Relaxed structures from a DFT study of vanadium (V, which isn't a vacancy) on Ge's site in Ge4Se3S (P-1)

They can include metastable forms and reference structures, such as a clean host or a free molecule. Learned potentials proposed many of the starting structures, and made any amorphous part.

A periodic cell (Ge31S8Se24V, charge +3), relaxed in r2SCAN+rVV10 with forces of up to 0.16 eV/Å left:
64
Lattice="-11.7588 0.0165 -0.0215 3.5389 -2.9523 -10.8487 -3.7098 -11.5476 0.0072" pbc="T T T"
Ge -6.131 -13.202 -9.739
Ge -7.028 -7.902 -9.725
Ge -3.499 -10.505 -9.58
Ge -1.071 -7.718 -9.613
Ge 1.435 -5.042 -9.395
Ge -4.661 -4.567 -9.403
Se -1.952 -14.062 -9.305
Se 0.157 -11.465 -9.313
Ge -9.174 -10.745 -9.295
Se -9.461 -8.19 -9.289
Se -1.103 -5.182 -9.281
Se -7.225 -4.794 -9.269
Se -6.056 -10.713 -9.162
Se -3.565 -8.004 -9.248
Se -8.677 -13.623 -8.982
V -11.264 -13.871 -8.941
Se -1.725 -2.172 -7.277
S -2.916 -11.046 -7.241
Se -0.633 -8.19 -7.116
Se -6.558 -7.812 -7.144
S -4.097 -5.045 -7.119
Ge -2.917 -13.424 -6.957
S -9.999 -5.316 -7.042
S -8.886 -10.751 -6.864
Ge -12.32 -10.708 -6.938
Ge -9.905 -7.757 -6.753
Ge -4.032 -7.46 -6.762
Ge -1.699 -4.684 -6.829
Ge -7.665 -4.956 -6.735
Se -7.72 -2.266 -6.697
Ge -6.496 -10.334 -6.598
Ge -8.896 -13.029 -6.026
Ge -4.38 -9.686 -4.207
Ge -2.037 -6.921 -4.175
Ge -10.269 -9.601 -4.125
Ge -7.919 -6.842 -4.113
Ge -5.417 -3.926 -4.098
Ge 0.445 -3.936 -4.131
Ge -3.084 -1.237 -4.115
Ge -9.075 -1.101 -4.059
Se -4.325 -12.273 -4.019
S -1.99 -9.355 -3.875
Se -11.275 -6.468 -3.855
Se -5.386 -6.455 -3.871
Se -10.224 -12.166 -3.804
S -7.883 -9.257 -3.792
S -3.016 -3.597 -3.806
S -8.94 -3.52 -3.74
Se -4.884 -9.364 -1.704
Se -2.457 -6.476 -1.666
Se -11.839 -3.545 -1.667
Se -3.507 -0.662 -1.689
Se -10.832 -9.288 -1.623
Se -8.355 -6.405 -1.635
Se -5.924 -3.583 -1.623
Se -9.487 -0.609 -1.62
Ge -13.381 -9.593 -1.519
Ge -0.256 -1.021 -1.486
Ge -7.376 -9.669 -1.443
Ge -10.866 -6.758 -1.38
Ge -4.945 -6.845 -1.364
Ge -8.47 -3.856 -1.387
Ge -2.577 -3.944 -1.407
Ge -5.973 -1.09 -1.302

A periodic cell (Ge31S8Se24V, charge +1, atomic moments summing to 1.8 μB), relaxed in r2SCAN+rVV10 with forces of up to 0.18 eV/Å left:
64
Lattice="-11.7588 0.0165 -0.0215 3.5389 -2.9523 -10.8487 -3.7098 -11.5476 0.0072" pbc="T T T"
Ge -5.999 -13.292 -9.658
Ge -7.076 -7.607 -9.655
Ge -1.087 -7.691 -9.573
Ge -3.428 -10.553 -9.497
Ge -9.226 -10.649 -9.428
Ge 1.387 -4.924 -9.422
Ge -4.58 -4.705 -9.434
Se -2.191 -13.959 -9.27
Se 0.078 -11.264 -9.297
Se -9.502 -8.097 -9.264
V -11.388 -13.786 -9.19
Se -5.976 -10.806 -9.212
Se -3.583 -8.031 -9.228
Se -1.15 -5.167 -9.236
Se -7.133 -4.908 -9.205
Se -8.578 -13.732 -9.129
Se -1.718 -2.178 -7.179
S -2.924 -11.01 -7.144
Se -0.633 -8.124 -7.085
Se -6.567 -7.872 -7.118
S -4.094 -5.087 -7.09
S -8.865 -10.862 -7.008
S -9.981 -5.238 -7.047
Ge -12.303 -10.65 -6.888
Ge -2.89 -13.403 -6.846
Ge -1.702 -4.705 -6.781
Se -7.617 -2.237 -6.795
Ge -6.487 -10.419 -6.702
Ge -9.896 -7.664 -6.743
Ge -4.046 -7.502 -6.74
Ge -7.638 -4.836 -6.671
Ge -8.795 -13.245 -6.526
Ge -4.367 -9.712 -4.172
Ge -10.257 -9.695 -4.123
Ge -7.925 -6.896 -4.119
Ge -2.037 -6.914 -4.148
Ge -5.441 -3.938 -4.108
Ge 0.433 -3.95 -4.121
Ge -3.13 -1.151 -4.129
Ge -9.036 -1.103 -4.09
Se -4.316 -12.274 -3.904
Se -5.401 -6.483 -3.851
Se -10.209 -12.233 -3.801
S -7.87 -9.314 -3.796
S -1.977 -9.335 -3.823
Se -11.277 -6.48 -3.846
S -3.053 -3.556 -3.807
S -8.952 -3.533 -3.765
Se -4.881 -9.358 -1.686
Se -10.803 -9.31 -1.62
Se -2.467 -6.465 -1.644
Se -8.344 -6.433 -1.631
Se -5.964 -3.57 -1.626
Se -11.876 -3.534 -1.649
Se -3.529 -0.677 -1.638
Se -9.464 -0.64 -1.62
Ge -13.333 -9.635 -1.482
Ge -7.382 -9.691 -1.429
Ge -8.488 -3.894 -1.405
Ge -2.632 -3.925 -1.424
Ge -0.233 -1.018 -1.415
Ge -10.853 -6.779 -1.347
Ge -4.958 -6.839 -1.345
Ge -6.034 -1.051 -1.314

A periodic cell (Ge31S8Se24V, charge -1, atomic moments summing to 1.9 μB), relaxed in r2SCAN+rVV10 with forces of up to 0.12 eV/Å left:
64
Lattice="-11.7588 0.0165 -0.0215 3.5389 -2.9523 -10.8487 -3.7098 -11.5476 0.0072" pbc="T T T"
V -0.257 -13.218 -10.283
Ge -5.769 -13.502 -9.483
Ge -9.359 -10.527 -9.528
Ge -6.918 -7.692 -9.538
Ge -1.055 -7.699 -9.498
Ge 1.324 -4.768 -9.492
Ge -3.407 -10.621 -9.387
Ge -4.448 -4.86 -9.396
Se -2.57 -13.811 -9.329
Se -0.106 -10.825 -9.346
Se -8.269 -13.873 -9.235
Se -5.924 -10.962 -9.194
Se -3.554 -8.087 -9.185
Se -9.422 -7.991 -9.239
Se -6.977 -5.187 -9.249
Se -1.183 -5.171 -9.188
Se -7.65 -2.181 -7.645
S -8.894 -10.919 -7.14
S -9.955 -5.092 -7.134
S -2.905 -10.981 -7.039
Se -6.524 -8.033 -7.018
Se -0.628 -8.03 -6.991
S -4.042 -5.191 -7.02
Se -1.668 -2.268 -6.972
Ge -12.257 -10.607 -6.855
Ge -8.961 -13.335 -6.845
Ge -9.876 -7.513 -6.756
Ge -7.582 -4.588 -6.844
Ge 0.911 -1.866 -6.831
Ge -6.515 -10.582 -6.732
Ge -4.003 -7.607 -6.697
Ge -1.638 -4.801 -6.696
Ge -8.975 -1.186 -4.171
Ge -10.291 -9.699 -4.081
Ge -7.915 -6.916 -4.145
Ge -5.435 -3.92 -4.135
Ge -3.076 -1.129 -4.071
Ge -4.386 -9.706 -4.026
Ge -2.035 -6.985 -4.028
Ge 0.39 -3.943 -4.029
Se -10.166 -12.268 -3.891
S -7.876 -9.336 -3.801
Se -11.283 -6.491 -3.809
Se -5.39 -6.471 -3.811
S -8.946 -3.599 -3.822
S -3.045 -3.544 -3.75
Se -4.258 -12.204 -3.642
S -2.057 -9.393 -3.527
Se -10.79 -9.381 -1.6
Se -5.036 -9.251 -1.554
Se -8.347 -6.464 -1.647
Se -2.485 -6.418 -1.587
Se -5.971 -3.563 -1.642
Se -11.824 -3.523 -1.57
Se -9.271 -0.807 -1.647
Se -3.582 -0.639 -1.612
Ge -7.612 -9.643 -1.404
Ge -8.487 -3.93 -1.438
Ge -2.563 -3.87 -1.362
Ge -6.079 -1.033 -1.368
Ge -10.852 -6.875 -1.3
Ge -5.003 -6.707 -1.275
Ge -13.483 -9.937 -1.208
Ge 0.035 -0.839 -1.183

A periodic cell (Ge31S8Se24V, atomic moments summing to 2.5 μB), relaxed in r2SCAN+rVV10 with forces of up to 0.11 eV/Å left:
64
Lattice="-11.7588 0.0165 -0.0215 3.5389 -2.9523 -10.8487 -3.7098 -11.5476 0.0072" pbc="T T T"
V -0.204 -13.254 -10.202
Ge -5.785 -13.492 -9.48
Ge -9.352 -10.522 -9.474
Ge -6.914 -7.692 -9.505
Ge -1.06 -7.694 -9.493
Ge 1.32 -4.782 -9.46
Ge -3.417 -10.61 -9.389
Ge -4.462 -4.85 -9.394
Se -2.556 -13.82 -9.327
Se -0.096 -10.836 -9.324
Se -8.288 -13.861 -9.229
Se -5.933 -10.955 -9.192
Se -3.558 -8.075 -9.186
Se -9.42 -7.998 -9.222
Se -6.989 -5.181 -9.242
Se -1.186 -5.165 -9.199
Se -7.641 -2.191 -7.58
S -8.892 -10.916 -7.112
S -9.959 -5.098 -7.115
S -2.912 -10.977 -7.043
Se -6.53 -8.025 -6.998
Se -0.64 -8.026 -6.991
S -4.047 -5.184 -7.022
Se -1.676 -2.261 -6.982
Ge -8.947 -13.341 -6.821
Ge -12.27 -10.598 -6.844
Ge -7.578 -4.611 -6.823
Ge 0.9 -1.857 -6.831
Ge -6.504 -10.575 -6.729
Ge -4.006 -7.6 -6.699
Ge -9.889 -7.517 -6.748
Ge -1.646 -4.793 -6.709
Ge -5.443 -3.964 -4.156
Ge -8.972 -1.175 -4.212
Ge -10.29 -9.719 -4.102
Ge -7.938 -6.929 -4.121
Ge -2.049 -6.919 -4.075
Ge 0.41 -3.914 -4.087
Ge -3.105 -1.15 -4.129
Ge -4.342 -9.734 -4.039
Se -10.175 -12.263 -3.86
Se -5.409 -6.51 -3.794
Se -11.296 -6.443 -3.799
S -8.949 -3.575 -3.817
S -3.054 -3.562 -3.772
Se -4.277 -12.255 -3.722
S -7.905 -9.339 -3.736
S -1.994 -9.343 -3.63
Se -9.341 -0.738 -1.698
Se -10.842 -9.335 -1.575
Se -8.378 -6.452 -1.622
Se -2.483 -6.399 -1.604
Se -5.971 -3.589 -1.648
Se -11.849 -3.491 -1.573
Se -3.566 -0.685 -1.635
Se -4.943 -9.305 -1.542
Ge -8.483 -3.921 -1.422
Ge -2.633 -3.857 -1.377
Ge -13.294 -9.808 -1.323
Ge -7.485 -9.712 -1.343
Ge -10.885 -6.788 -1.282
Ge -4.983 -6.738 -1.259
Ge -6.061 -1.071 -1.338
Ge -0.049 -1.016 -1.264

A periodic cell (Ge31S8Se24V, charge +2, atomic moments summing to 1.1 μB), relaxed in r2SCAN+rVV10 with forces of up to 0.14 eV/Å left:
64
Lattice="-11.7588 0.0165 -0.0215 3.5389 -2.9523 -10.8487 -3.7098 -11.5476 0.0072" pbc="T T T"
Ge -6.057 -13.302 -9.601
Ge -1.069 -7.696 -9.572
Ge -7.055 -7.639 -9.626
Ge -3.438 -10.575 -9.484
Ge -9.239 -10.688 -9.417
Ge 1.385 -4.919 -9.45
Ge -4.573 -4.667 -9.401
Se -2.153 -13.965 -9.3
Se 0.084 -11.297 -9.296
Se -9.475 -8.122 -9.252
Se -1.138 -5.169 -9.253
Se -5.978 -10.811 -9.168
Se -3.557 -8.051 -9.225
Se -7.127 -4.887 -9.212
V -11.335 -13.812 -9.149
Se -8.576 -13.732 -8.98
Se -1.705 -2.216 -7.159
S -2.91 -11.036 -7.149
Se -0.624 -8.131 -7.082
Se -6.545 -7.875 -7.106
S -9.992 -5.234 -7.063
S -4.065 -5.118 -7.068
S -8.881 -10.822 -6.964
Ge -12.295 -10.66 -6.905
Ge 0.83 -1.897 -6.905
Ge -1.678 -4.742 -6.786
Se -7.686 -2.22 -6.809
Ge -6.509 -10.412 -6.67
Ge -9.896 -7.66 -6.74
Ge -4.014 -7.522 -6.742
Ge -7.669 -4.823 -6.701
Ge -8.906 -13.132 -6.257
Ge -4.379 -9.706 -4.197
Ge -2.031 -6.929 -4.166
Ge 0.441 -3.948 -4.156
Ge -3.085 -1.206 -4.175
Ge -10.278 -9.62 -4.136
Ge -7.927 -6.861 -4.123
Ge -5.414 -3.945 -4.141
Ge -9.057 -1.124 -4.125
Se -4.32 -12.265 -3.916
Se -10.232 -12.19 -3.855
S -7.899 -9.267 -3.795
S -1.993 -9.348 -3.826
Se -11.275 -6.473 -3.842
Se -5.399 -6.467 -3.846
S -3.028 -3.568 -3.808
S -8.943 -3.538 -3.79
Se -4.9 -9.359 -1.707
Se -2.466 -6.458 -1.66
Se -5.958 -3.56 -1.675
Se -11.855 -3.534 -1.667
Se -3.554 -0.659 -1.729
Se -10.816 -9.303 -1.636
Se -8.362 -6.418 -1.646
Se -9.47 -0.645 -1.638
Ge -13.335 -9.648 -1.481
Ge -7.394 -9.675 -1.437
Ge -8.489 -3.876 -1.421
Ge -2.599 -3.924 -1.41
Ge -6.038 -1.053 -1.358
Ge -0.22 -1.035 -1.412
Ge -10.863 -6.768 -1.344
Ge -4.949 -6.842 -1.335

A periodic cell (Ge31S8Se24V, charge +3), relaxed in r2SCAN+rVV10 with forces of up to 0.19 eV/Å left:
64
Lattice="-11.7588 0.0165 -0.0215 3.5389 -2.9523 -10.8487 -3.7098 -11.5476 0.0072" pbc="T T T"
Se -0.055 -11.021 -9.661
Ge -6.943 -7.565 -9.708
Ge -11.798 -13.686 -9.573
Ge -5.909 -13.243 -9.413
Ge -9.197 -10.556 -9.431
Se -9.416 -8.042 -9.37
Ge -1.06 -7.809 -9.439
Ge 1.368 -5.017 -9.445
Ge -4.496 -4.652 -9.398
Se -2.506 -14.013 -9.301
Ge -3.522 -10.574 -9.303
Se -1.125 -5.301 -9.152
Se -7.042 -5.008 -9.198
Se -8.407 -13.659 -9.096
Se -3.528 -8.081 -9.096
Se -5.966 -10.79 -8.793
V -11.883 -10.987 -7.409
S -2.405 -11.181 -7.074
S -9.92 -5.331 -7.075
S -9.486 -10.771 -7.048
Se -0.43 -8.549 -7.035
Se -6.556 -7.714 -7.046
S -4.015 -5.03 -7.037
Se -1.633 -2.241 -6.994
Se -7.808 -1.913 -7.046
Ge -9.774 -7.751 -6.847
Ge 0.9 -2.019 -6.807
Ge -7.583 -5.068 -6.67
Ge -1.629 -4.76 -6.674
Ge -8.989 -13.143 -6.629
Ge -4.013 -7.383 -6.607
Ge -6.525 -10.041 -5.972
Ge -4.363 -9.799 -4.15
Ge -2.033 -6.921 -4.199
Ge -11.282 -3.957 -4.164
Ge -10.387 -9.676 -4.098
Ge -7.989 -6.793 -4.108
Ge -5.476 -3.83 -4.134
Ge -9.046 -1.155 -4.087
Ge -3.147 -1.134 -4.141
Se -4.323 -12.277 -3.857
S -2.031 -9.351 -3.884
S -7.94 -9.252 -3.877
Se -5.446 -6.4 -3.942
Se -10.229 -12.224 -3.804
Se -11.275 -6.502 -3.843
S -8.907 -3.571 -3.79
S -3.066 -3.515 -3.832
Se -4.96 -9.306 -1.782
Se -2.518 -6.412 -1.743
Se -11.848 -3.541 -1.67
Se -3.57 -0.638 -1.666
Se -10.806 -9.346 -1.615
Se -8.371 -6.446 -1.617
Se -5.951 -3.56 -1.616
Se -9.439 -0.647 -1.618
Ge -13.352 -9.657 -1.505
Ge -7.436 -9.668 -1.471
Ge -5.035 -6.738 -1.474
Ge -2.629 -3.884 -1.462
Ge -8.471 -3.886 -1.423
Ge -0.17 -1.037 -1.35
Ge -10.881 -6.823 -1.346
Ge -6.059 -1.027 -1.305

A periodic cell (Ge31S8Se24V, charge +1, atomic moments summing to 1.8 μB), relaxed in r2SCAN+rVV10:
64
Lattice="-11.7588 0.0165 -0.0215 3.5389 -2.9523 -10.8487 -3.7098 -11.5476 0.0072" pbc="T T T"
Ge -11.828 -13.479 -9.665
Ge -9.314 -10.503 -9.587
Ge -6.954 -7.554 -9.576
Ge -5.888 -13.375 -9.469
Se -0.087 -10.922 -9.475
Ge -1.023 -7.793 -9.364
Ge 1.35 -4.902 -9.435
Ge -4.536 -4.751 -9.403
Se -2.52 -13.905 -9.276
Ge -3.404 -10.641 -9.283
Se -9.442 -7.989 -9.288
Se -8.385 -13.759 -9.192
Se -1.146 -5.26 -9.168
Se -7.074 -5.024 -9.155
Se -5.962 -10.858 -9.058
Se -3.514 -8.122 -9.144
V -11.974 -10.889 -7.082
S -9.172 -10.845 -7.138
S -9.988 -5.194 -7.065
Se -7.689 -1.995 -7.112
S -2.671 -11.078 -7.002
Se -6.552 -7.892 -7.043
S -4.055 -5.123 -7.048
Se -1.697 -2.253 -7.01
Se -0.496 -8.353 -6.935
Ge 0.845 -1.905 -6.752
Ge -8.887 -13.23 -6.729
Ge -9.828 -7.634 -6.744
Ge -4.013 -7.527 -6.667
Ge -1.668 -4.783 -6.687
Ge -7.678 -4.709 -6.66
Ge -6.644 -10.385 -6.606
Ge -4.337 -9.745 -4.179
Ge -2.005 -6.956 -4.163
Ge -10.295 -9.67 -4.079
Ge -7.939 -6.876 -4.146
Ge -5.468 -3.9 -4.137
Ge 0.412 -3.937 -4.135
Ge -9.028 -1.109 -4.105
Ge -3.129 -1.143 -4.141
Se -5.407 -6.46 -3.905
Se -4.311 -12.27 -3.828
Se -10.204 -12.233 -3.815
S -1.972 -9.362 -3.77
S -7.909 -9.296 -3.825
Se -11.255 -6.474 -3.845
S -3.077 -3.552 -3.809
S -8.953 -3.515 -3.828
Se -4.916 -9.347 -1.721
Se -2.492 -6.422 -1.689
Se -10.77 -9.333 -1.605
Se -8.356 -6.424 -1.641
Se -11.852 -3.554 -1.646
Se -5.956 -3.574 -1.626
Se -9.441 -0.657 -1.634
Se -3.559 -0.649 -1.644
Ge -13.302 -9.664 -1.425
Ge -7.425 -9.662 -1.44
Ge -5.005 -6.801 -1.414
Ge -8.476 -3.888 -1.445
Ge -2.623 -3.894 -1.435
Ge -10.851 -6.799 -1.346
Ge -6.045 -1.045 -1.321
Ge -0.184 -1.046 -1.34

A periodic cell (Ge31S8Se24V, charge -1, atomic moments summing to 3 μB), relaxed in r2SCAN+rVV10 with forces of up to 0.12 eV/Å left:
64
Lattice="-11.7588 0.0165 -0.0215 3.5389 -2.9523 -10.8487 -3.7098 -11.5476 0.0072" pbc="T T T"
Ge -5.864 -13.454 -9.568
Ge -6.967 -7.72 -9.552
Ge -4.496 -4.843 -9.465
Ge -11.774 -13.236 -9.424
Ge -3.409 -10.62 -9.368
Ge -1.01 -7.744 -9.404
Ge 1.392 -4.767 -9.405
Se -8.363 -13.853 -9.285
Se -5.98 -10.934 -9.298
Ge -9.509 -10.607 -9.309
Se -7.018 -5.18 -9.26
Se -2.493 -13.775 -9.172
Se -9.465 -8.054 -9.187
Se -3.537 -8.063 -9.247
Se -1.118 -5.164 -9.225
Se -0.151 -10.886 -8.557
Se -6.496 -8.057 -7.06
S -4.047 -5.174 -7.1
S -9.905 -5.125 -7.072
Se -1.781 -2.247 -7.062
S -8.788 -10.98 -7.033
S -3.198 -10.887 -6.987
Se -7.561 -2.306 -7.015
Se -0.657 -7.912 -6.893
Ge -6.386 -10.612 -6.782
Ge -3.983 -7.602 -6.776
Ge -7.505 -4.817 -6.756
Ge -5.036 -1.854 -6.78
Ge -3.003 -13.25 -6.692
Ge -9.911 -7.528 -6.689
Ge -1.665 -4.778 -6.743
V -0.974 -10.335 -5.959
Ge -10.404 -9.857 -4.46
Ge -12.574 -12.59 -4.222
Ge -7.849 -7.036 -4.214
Ge -2.023 -6.849 -4.235
Ge -5.429 -3.968 -4.163
Ge 0.403 -3.894 -4.169
Ge -4.534 -9.69 -4.142
Ge -3.121 -1.158 -4.143
Se -10.118 -12.318 -3.854
S -2.066 -9.306 -3.932
Se -11.266 -6.421 -3.887
S -8.966 -3.456 -3.905
Se -4.331 -12.236 -3.837
S -7.692 -9.381 -3.848
Se -5.35 -6.496 -3.849
S -3.053 -3.575 -3.799
Se -10.792 -9.346 -1.894
Se -9.437 -0.63 -1.774
Se -2.455 -6.462 -1.665
Se -8.37 -6.423 -1.722
Se -5.961 -3.588 -1.673
Se -11.836 -3.537 -1.671
Ge -13.27 -9.644 -1.555
Se -4.82 -9.353 -1.602
Se -3.532 -0.663 -1.648
Ge -7.384 -9.64 -1.508
Ge -8.496 -3.891 -1.524
Ge -10.857 -6.852 -1.401
Ge -2.593 -3.926 -1.425
Ge -0.171 -1.022 -1.352
Ge -4.952 -6.825 -1.344
Ge -6.018 -1.054 -1.328

A periodic cell (Ge31S8Se24V, atomic moments summing to 2.5 μB), relaxed in r2SCAN+rVV10 with forces of up to 0.10 eV/Å left:
64
Lattice="-11.7588 0.0165 -0.0215 3.5389 -2.9523 -10.8487 -3.7098 -11.5476 0.0072" pbc="T T T"
Ge -6.965 -7.693 -9.554
Ge -5.828 -13.446 -9.531
Ge -4.488 -4.836 -9.462
Ge -11.766 -13.227 -9.44
Ge -1.021 -7.712 -9.425
Ge 1.39 -4.76 -9.416
Se -8.336 -13.845 -9.285
Se -5.921 -10.923 -9.26
Ge -9.471 -10.584 -9.342
Ge -3.357 -10.61 -9.32
Se -7.016 -5.154 -9.267
Se -2.484 -13.765 -9.175
Se -3.538 -8.064 -9.235
Se -9.467 -8.033 -9.207
Se -1.125 -5.139 -9.224
Se -0.114 -10.861 -8.606
S -8.78 -10.969 -7.052
Se -6.515 -8.038 -7.062
S -4.056 -5.156 -7.093
S -9.904 -5.105 -7.083
Se -7.548 -2.284 -7.033
Se -1.752 -2.237 -7.033
S -3.107 -10.899 -6.918
Se -0.66 -7.893 -6.907
Ge -6.407 -10.587 -6.77
Ge -4.004 -7.581 -6.772
Ge -7.504 -4.8 -6.771
Ge -5.024 -1.842 -6.799
Ge -2.96 -13.289 -6.681
Ge -9.916 -7.504 -6.725
Ge -1.671 -4.776 -6.733
V -0.873 -10.315 -6.041
Ge -4.42 -9.788 -4.278
Ge -2.022 -6.87 -4.254
Ge -12.602 -12.619 -4.199
Ge -10.281 -9.828 -4.205
Ge -7.959 -6.92 -4.231
Ge -5.448 -3.979 -4.169
Ge 0.4 -3.889 -4.168
Ge -3.109 -1.204 -4.183
S -1.994 -9.349 -3.969
S -7.952 -9.356 -3.889
Se -5.429 -6.515 -3.873
Se -11.28 -6.427 -3.874
S -8.954 -3.445 -3.895
Se -10.116 -12.315 -3.793
Se -4.307 -12.302 -3.843
S -3.06 -3.608 -3.811
Se -10.795 -9.332 -1.762
Se -9.435 -0.642 -1.755
Se -4.901 -9.383 -1.735
Se -2.497 -6.499 -1.693
Se -8.396 -6.397 -1.718
Se -11.851 -3.565 -1.673
Se -5.961 -3.62 -1.664
Se -3.525 -0.679 -1.668
Ge -13.297 -9.664 -1.56
Ge -7.42 -9.694 -1.487
Ge -8.497 -3.869 -1.492
Ge -5 -6.863 -1.379
Ge -10.883 -6.793 -1.38
Ge -2.616 -3.961 -1.432
Ge -6.001 -1.105 -1.276
Ge -0.182 -1.044 -1.343

A periodic cell (Ge31S8Se24V, charge +2, atomic moments summing to 1.1 μB), relaxed in r2SCAN+rVV10 with forces of up to 0.11 eV/Å left:
64
Lattice="-11.7588 0.0165 -0.0215 3.5389 -2.9523 -10.8487 -3.7098 -11.5476 0.0072" pbc="T T T"
Ge -11.836 -13.518 -9.632
Se -0.143 -10.952 -9.564
Ge -6.905 -7.661 -9.51
Ge 1.367 -4.893 -9.468
Ge -5.899 -13.284 -9.422
Ge -9.336 -10.533 -9.45
Ge -1.021 -7.766 -9.421
Ge -4.515 -4.714 -9.42
Se -2.529 -13.902 -9.281
Se -9.42 -8.027 -9.283
Se -8.398 -13.71 -9.188
Ge -3.451 -10.616 -9.239
Se -3.514 -8.079 -9.164
Se -1.126 -5.245 -9.195
Se -7.037 -5.097 -9.173
Se -5.955 -10.82 -8.831
V -11.898 -10.917 -7.218
S -9.401 -10.853 -7.071
S -9.98 -5.214 -7.097
S -4.013 -5.089 -7.072
Se -7.727 -2.033 -7.116
S -2.584 -11.083 -7.008
Se -0.49 -8.391 -6.996
Se -6.508 -7.798 -6.964
Se -1.68 -2.237 -6.99
Ge -9.843 -7.649 -6.758
Ge -8.928 -13.222 -6.729
Ge -3.949 -7.472 -6.688
Ge -7.667 -4.768 -6.696
Ge -1.627 -4.76 -6.71
Ge 0.864 -1.902 -6.736
Ge -6.508 -10.187 -6.213
Ge -4.322 -9.819 -4.223
Ge -2.02 -6.932 -4.205
Ge -3.158 -1.161 -4.153
Ge -10.328 -9.691 -4.096
Ge -7.972 -6.836 -4.14
Ge -5.477 -3.895 -4.131
Ge 0.422 -3.947 -4.132
Ge -9.022 -1.137 -4.108
S -7.925 -9.295 -3.879
Se -5.439 -6.447 -3.92
Se -4.313 -12.304 -3.843
Se -10.205 -12.243 -3.805
S -1.989 -9.357 -3.842
Se -11.279 -6.485 -3.841
S -3.078 -3.551 -3.826
S -8.939 -3.535 -3.817
Se -4.931 -9.332 -1.82
Se -2.503 -6.432 -1.721
Se -11.858 -3.546 -1.651
Se -3.545 -0.669 -1.653
Se -10.788 -9.335 -1.622
Se -8.366 -6.443 -1.623
Se -5.965 -3.584 -1.623
Se -9.432 -0.661 -1.63
Ge -13.326 -9.67 -1.477
Ge -7.413 -9.686 -1.482
Ge -5.009 -6.781 -1.451
Ge -2.629 -3.906 -1.456
Ge -8.492 -3.902 -1.436
Ge -10.866 -6.813 -1.344
Ge -6.038 -1.054 -1.302
Ge -0.163 -1.045 -1.344

A periodic cell (Ge31S8Se24V, charge +3), relaxed in r2SCAN+rVV10 with forces of up to 0.14 eV/Å left:
64
Lattice="-11.7588 0.0165 -0.0215 3.5389 -2.9523 -10.8487 -3.7098 -11.5476 0.0072" pbc="T T T"
Ge -5.885 -13.472 -9.469
Ge -11.715 -13.448 -9.474
Ge -3.436 -10.632 -9.458
Ge -6.953 -7.684 -9.498
Ge -1.083 -7.711 -9.496
Ge -9.327 -10.582 -9.435
Ge 1.359 -4.833 -9.435
Se -2.486 -13.846 -9.264
Se -0.086 -10.925 -9.256
Se -3.581 -8.082 -9.269
Ge -4.5 -4.846 -9.33
Se -5.953 -10.956 -9.177
Se -9.462 -8.058 -9.212
Se -1.163 -5.183 -9.196
Se -8.35 -13.837 -9.055
Se -7.03 -5.162 -9.138
S -2.967 -10.987 -7.09
S -9.969 -5.134 -7.1
S -8.884 -10.898 -7.049
Se -0.645 -8.051 -6.97
Se -6.525 -8.038 -7.005
S -4.074 -5.223 -6.987
Se -1.683 -2.325 -6.956
Se -7.643 -2.207 -6.961
Ge -12.325 -10.601 -6.798
Ge -3.998 -7.688 -6.771
Ge 0.876 -1.866 -6.802
Ge -8.874 -13.263 -6.654
Ge -6.482 -10.553 -6.71
Ge -9.878 -7.555 -6.723
Ge -1.715 -4.855 -6.74
Ge -7.599 -4.756 -6.687
Ge -1.761 -6.724 -4.564
Ge -3.08 -1.422 -4.534
Ge -5.44 -4.085 -4.312
Ge -4.178 -9.849 -4.207
Ge -7.925 -6.869 -4.191
Ge -10.363 -9.453 -4.028
Ge 0.298 -3.746 -4.045
Se -5.41 -6.574 -3.879
Se -11.16 -6.286 -3.896
S -3.048 -3.725 -3.872
Se -3.989 -12.373 -3.794
Se -10.765 -11.995 -3.819
S -1.739 -9.836 -3.79
S -7.975 -9.275 -3.82
S -9.209 -2.937 -3.777
V -13.157 -12.16 -3.482
Se -2.416 -6.599 -1.878
Se -3.608 -0.721 -1.933
Se -4.832 -9.461 -1.761
Se -6.04 -3.488 -1.819
Se -8.38 -6.239 -1.706
Se -11.939 -3.572 -1.555
Ge -7.372 -9.758 -1.509
Se -10.763 -9.142 -1.535
Ge -8.515 -3.725 -1.52
Ge -6.05 -1.017 -1.458
Ge -13.252 -9.432 -1.432
Ge -4.896 -6.928 -1.402
Ge -2.679 -4.073 -1.44
Ge -10.862 -6.589 -1.332
Ge -0.322 -1.089 -1.251
Se -9.479 -0.584 -1.212
